Computed values

Compound  Space group  System  Functional  Remark  Result
KHI2  I4/mcm  -  HSE06  -  enthalpy of formation -0.86 eV atom⁻¹
Ti6C5F  C2/m  neutral Ti vacancy (site 1 of 2), 36-atom supercell, referenced to the pure elements  HSE06  doubtful: it includes the strain energy of another functional's geometry  energy of formation 6.47 eV
BiInRh(110) surface  F-43m  20.5 Å thick layer  r2SCAN  -  surface energy per unit area 0.76 J m⁻²
Li2KAs(010) surface  Pmmn  9.9 Å thick layer  LDA  -  electron affinity 2.26 eV
SrAu2ZnGa  I-4m2  (100) surface, 10.7 Å film  r2SCAN  -  average nearest-neighbour interatomic distance 2.734 angstrom; z_max − z_min of the slab's atomic positions 8.747 angstrom; shortest nearest-neighbor distance 2.576 angstrom
rock-salt HfN  Fm-3m  Cl substituting for N, 1 in 27  r2SCAN  -  N(E) within ~0.4 eV of E_F 0.313 states/eV per atom
CdO  -  film, in (10-10) orientation,, thickness ≈ 13 Å, Te substituted for the outermost O  HSE06  doubtful  work function Φ 4.07 eV
AlPdMgBa(11-20) surface  R3m  6.7 Å thick layer  HSE06  doubtful: it includes the strain energy of another functional's geometry  surface energy per unit area 0.74 J m⁻²